Calculated properties

crystal  system  functional  remark  result
cubic boron nitride  nearest-neighbor V$_{B}$–H$_{i}$ pair, charge -1, spin 1/2, about Cs symmetry, nucleus: B with 4 N at 1.53 to 1.58 Å, 1.53 Å from the atom with the most spin, mean of 2 alike  r2SCAN on HSE06 geometries  in a test radical the isotropic part was over 25% off the all-electron value  isotropic ¹¹B hyperfine coupling a -19.9 MHz; axial ¹¹B hyperfine coupling b (A∥ = a + 2b) 2.59 MHz
Mg and V co-doped wurtzite AlN (25% and 12.5% of cation sites, respectively)  stress-free, one quasi-random Al30Mg12V6N48 cell, uniform polarization reversal through the layered hexagonal structure  r2SCAN  not checked against measurements  switching barrier 88.0 meV per formula unit; energy of the reversed state relative to the start, with the dopants left in place -1.1 meV per formula unit; spontaneous polarization (half the charge switched along c) 127.8 μC/cm²
(101)-oriented alpha-cristobalite SiO$_{2}$ with 4.9 Q3 Si-OH surface sites per nm²  band of the O-H stretch of OH bonded to Si (one mode per cell) at the reacting site before the step B-O-H* + Hf(NMe2)4 → B-O-Hf(NMe2)3* + HNMe2 (earlier: BCl3 binds at O-H and loses Cl as HCl, then H2O replaces the grafted group's Cl with OH, releasing HCl (twice)), 1.6 nm² cell  rev-vdW-DF2  -  mean length of the stretching bonds 0.976 Å
solid C4H14B2Cl6N2Si2 (SMILES C[Si](C)(Cl)[NH+]1[B-](Cl)(Cl)[NH+]([Si](C)(C)Cl)[B-]1(Cl)Cl)  molecular crystal, space group Pbca, 4 formula units per primitive cell  rev-vdW-DF2  this method missed its lab check on differences between like compounds; this functional's sublimation energies depend on the pseudopotentials  static sublimation energy (no vibrations) 122.7 kJ/mol; sublimation enthalpy at 298 K 119.1 kJ/mol; energy to separate the crystal into unrelaxed molecules 130.4 kJ/mol; energy change of a free molecule on relaxing from its shape in the crystal -7.7 kJ/mol